First-principles data

Formula, Symmetry, Case, measured, Functional, Result
MnCuCo4Sn2, P4/mmm, superlattice with a 2 + 2 repeat, -, PBEsol, net magnetic moment μ 0.67 μB per atom
Cr4Mn6AlIn, P4/mmm, 1 + 1 superlattice, -, SOGGA, electronic density of states near the Fermi level (within about 0.4 eV) 0.951 states/eV per atom
CaZnOS, P6_3mc, -, "a = 3.757 Å (hexagonal), density 3.66 g/cm³ (hexagonal, calculated from lattice parameters)", HSE06, a 3.758 Å; unit cell dimension c 11.46 Å; volumetric mass density 3.638 g cm⁻³; mean nearest-neighbor separation 2.118 Å; avg. distance from Ca to its 3 NNs 2.283 Å
GaVO4, P2/c, -, -, BEEF-vdW, ΔH_f -2.07 eV/atom
Sc2NiRuGa2, Pmma, 2 + 2 superlattice, -, r2SCAN, volumetric mass density 6.848 g cm⁻³; mean nearest-neighbor separation 2.638 Å; a 5.160 Å; b-axis length 5.183 Å; unit cell dimension c 14.11 Å; avg. distance from Ru to its 12 NNs 2.792 Å
LaSc3P4, Cmmm, -, -, BEEF-vdW, electronic density of states near the Fermi level (within about 0.4 eV) 0.141 states/eV per atom
BaSrMgZnN, Pmm2, superlattice with a 2 + 2 repeat, -, HSE12, mean atomic volume 25.9 Å3/atom
Ta3Ti3Ge2, R32, superlattice with a 1 + 1 repeat, -, PBEsol+DMFT, maximum long-time d-shell magnetic moment in the paramagnetic phase 0.257 μB; instantaneous d-shell moment (maximum over sites) 1.624 μB; m*/m_band 1.143